[DFT-r2SCAN] LaCu4P2 [R-3m]: reflection dip wavelength λ_dip = 440 nm, R at the reflectance dip = 41 %
[DFT-r2SCAN] ScMgAg4 [Cmmm]: reflection dip wavelength λ_dip = 430 nm, R at the reflectance dip = 44 %
[DFT-r2SCAN] Ba2ZnPtO6 [Fm-3m]: reflection dip wavelength λ_dip = 550 nm, R at the reflectance dip = 9 %
[DFT-r2SCAN] Mg2TaAlB8 [P6/mmm]: reflection dip wavelength λ_dip = 410 nm, R at the reflectance dip = 28 %
[DFT-r2SCAN] La6Rh2PtN [R3]: reflection dip wavelength λ_dip = 440 nm, R at the reflectance dip = 40 %
[r²SCAN+rVV10] BiScS2 [P2/c]: reflection dip wavelength λ_dip = 730 nm, R at the reflectance dip = 27 %
[DFT-r2SCAN] TiZn6Al [Cmmm]: reflection dip wavelength λ_dip = 460 nm, R at the reflectance dip = 60 %
[DFT-r2SCAN] Ti5TaSn2 [I4/mmm]: reflection dip wavelength λ_dip = 660 nm, R at the reflectance dip = 49 %
[DFT-r2SCAN] Sc4RhPdGa2 [R-3m]: reflection dip wavelength λ_dip = 580 nm, R at the reflectance dip = 31 %
[DFT-r2SCAN] MgZn2-type LuOs2: reflection dip wavelength λ_dip = 470 nm, R at the reflectance dip = 55 %
[DFT-r2SCAN] Cu2IrS4 [Imma]: reflection dip wavelength λ_dip = 610 nm, R at the reflectance dip = 29 %
[DFT-r2SCAN] HfTi2PdN [P4/mmm]: reflection dip wavelength λ_dip = 570 nm, R at the reflectance dip = 46 %
[DFT-r2SCAN] Zr2Cu4GaAl [P-3m1]: reflection dip wavelength λ_dip = 400 nm, R at the reflectance dip = 46 %
[DFT-r2SCAN] Ni2TiSi [P63/mmc]: reflection dip wavelength λ_dip = 700 nm, R at the reflectance dip = 44 %
[r²SCAN+rVV10] Ac2IrTe [R-3m]: reflection dip wavelength λ_dip = 550 nm, R at the reflectance dip = 31 %
[r²SCAN+rVV10] SrLaI4 [C2/c]: reflection dip wavelength λ_dip = 480 nm, R at the reflectance dip = 11 %